Computed values

At the LDA level, Sc2Ni6Si (P-3m1) shows an average DOS within approximately ±0.2 eV of the Fermi level of 0.555 states/eV per atom.